Calculated properties

Crystal	Space group	Method	Result
NiPt4Zn5	P4/mmm	DFT (r2SCAN)	Fermi-level density of states g(EF) in the presence of SOC 0.24 per eV per atom; E_coh with spin-orbit coupling 3.77 eV per atom
Ca(BF4)2	C2/c	DFT (r2SCAN)	energy separation ΔE to the next valence band 0.00 eV